free-standing (001) slab of monoclinic (P21/c) ZrO2 with 6 cation layers, 2×1 in-plane supercell, bare slab, 2 Dy replacing Zr plus 1 O vacancy in a 54 Å² cell, dopants in the topmost cation layer by PBEsol on r²SCAN+rVV10 geometries (remark: not checked against measurements) => dopant solution energy per Dy atom, bixbyite Dy2O3 consumed and monoclinic ZrO2 released -0.063 eV per Dy, dopant-induced shift in the vacuum-level step ΔE_vac (dopant side minus far side) -1.05 eV